crystal; theory; remark; result
amorphous B56Si44 oxynitride with 6% N; r2SCAN+rVV10; a learned potential made the glass; "mean Born charge (B) 2.20 e; mean Born charge (N) -1.83 e; mean Born charge (O) -1.57 e; mean Born charge (Si) 3.26 e"
HfO2-SiO2-Bi2O3 glass (molar ratio 77.7:16:6.4); r2SCAN+rVV10; a learned potential made the glass; "density 8.258 g/cm³; Young's modulus 123.651 GPa; mean coordination of the cations 5.936; mean bond length 2.083 Å; formation energy -3.354 eV/atom"
SiO2-SrO-B2O3-Al2O3 glass (molar ratio 66.3:19.4:8.6:5.7); r²SCAN; a learned potential made the glass; static dielectric constant 5.702
amorphous Ta38Ni26B22W14; r²SCAN; a learned potential made the glass; "harmonic heat capacity (500 K) 0.210 J/(g K); harmonic heat capacity (600 K) 0.213 J/(g K)"